Computed values

Within harmonic transition-state theory on rev-vdW-DF2, the reaction CH3CH* + O* → CH2CH* + OH* on Mo(110) (remark: this method missed its lab check on barriers) is found to have a log10 of the forward rate constant in s⁻¹ (200 °C, per site at unit coverages) of -0.1, a log10 of the forward rate constant in s⁻¹ (300 °C, per site at unit coverages) of 2.2, a log10 of the forward rate constant in s⁻¹ (400 °C, per site at unit coverages) of 3.8 and a log10 of the backward rate constant in s⁻¹ (300 °C, per site at unit coverages) of 5.9. the reaction CH2C(C)C(CH3)CO* + O* → CHC(C)C(CH3)CO* + OH* on Ru(10-15) was studied in harmonic transition-state theory on optB88-vdW//rev-vdW-DF2 (remark: the same calculation in rev-vdW-DF2 missed its lab check on barriers; the barrier may be far too high, as the path may not begin at the reactant's lowest pose), where its log10 of the forward rate constant in s⁻¹ (200 °C, per site at unit coverages) equals -10.6, its log10 of the forward rate constant in s⁻¹ (300 °C, per site at unit coverages) equals -6.4, its log10 of the forward rate constant in s⁻¹ (400 °C, per site at unit coverages) equals -3.4 and its log10 of the backward rate constant in s⁻¹ (300 °C, per site at unit coverages) equals -3.3. the dissociation of Ta((CH3)3CNH2)(NH)* into Ta(NH)* and (CH3)3CNH2* on N-terminated ε-TaN(10-11) was studied in harmonic transition-state theory on RPBE//rev-vdW-DF2 (remark: the barrier may be far too high, as the path may not begin at the reactant's lowest pose), where its log10 of the forward rate constant in s⁻¹ (200 °C) equals -0.2, its log10 of the forward rate constant in s⁻¹ (300 °C) equals 2.3, its log10 of the forward rate constant in s⁻¹ (400 °C) equals 4.0 and its log10 of the backward rate constant in s⁻¹ (300 °C, per site at unit coverages) equals 1.0. the elementary step *Al(CH3CH(CH2)CH3)2Br → *Al(CH3CH(CH2)CH3)2 + *Br over the Al-terminated Al3Ta (110) facet was studied in harmonic transition-state theory on r2SCAN+rVV10//rev-vdW-DF2 (remark: the same calculation in rev-vdW-DF2 missed its lab check on barriers), where its log10 of the forward rate constant in s⁻¹ (200 °C) equals 9.6, its log10 of the forward rate constant in s⁻¹ (300 °C) equals 10.1, its log10 of the forward rate constant in s⁻¹ (400 °C) equals 10.6, its log10 of the backward rate constant in s⁻¹ (300 °C, per site at unit coverages) equals 11.8 and its log10 of the reaction probability per collision from the gas (300 °C) equals 0.0. the reaction CH3CHCH* → CH3CCH* + H* on Ir(111) was studied in harmonic transition-state theory on RPBE//rev-vdW-DF2, where its log10 of the forward rate constant in s⁻¹ (200 °C) equals 10.4, its log10 of the forward rate constant in s⁻¹ (300 °C) equals 10.8, its log10 of the forward rate constant in s⁻¹ (400 °C) equals 11.2 and its log10 of the backward rate constant in s⁻¹ (300 °C, per site at unit coverages) equals 5.8. Within harmonic transition-state theory on optB88-vdW//rev-vdW-DF2, the reaction RuO(OH)* → RuO2* + H* on Al-terminated RuAl(100) (remark: the same calculation in rev-vdW-DF2 missed its lab check on barriers) is found to have a log10 of the forward rate constant in s⁻¹ (200 °C) of 2.9, a log10 of the forward rate constant in s⁻¹ (300 °C) of 4.6, a log10 of the forward rate constant in s⁻¹ (400 °C) of 5.8 and a log10 of the backward rate constant in s⁻¹ (300 °C, per site at unit coverages) of 3.5. Within harmonic transition-state theory on r2SCAN+rVV10//rev-vdW-DF2, the reaction HiPr-amd* → iPr-amd* + H* on Al-terminated θ-CuAl2(001) (HiPr-amd: N,N'-diisopropylacetamidine, iPr-amd: N,N'-diisopropylacetamidinate) (remark: the same calculation in rev-vdW-DF2 missed its lab check on barriers) is found to have a log10 of the forward rate constant in s⁻¹ (200 °C) of 2.8, a log10 of the forward rate constant in s⁻¹ (300 °C) of 4.8, a log10 of the forward rate constant in s⁻¹ (400 °C) of 6.1, a log10 of the backward rate constant in s⁻¹ (300 °C, per site at unit coverages) of 2.0 and a log10 of the reaction probability per collision from the gas (300 °C) of 0.0. the reaction acac* → CH3C(CH)O* + CH3CO* on Al/Co-terminated CoAl(110) (acac: acetylacetonate) was studied in harmonic transition-state theory on RPBE//rev-vdW-DF2, where its log10 of the forward rate constant in s⁻¹ (200 °C) equals 8.7, its log10 of the forward rate constant in s⁻¹ (300 °C) equals 9.6, its log10 of the forward rate constant in s⁻¹ (400 °C) equals 10.2 and its log10 of the backward rate constant in s⁻¹ (300 °C, per site at unit coverages) equals 4.9.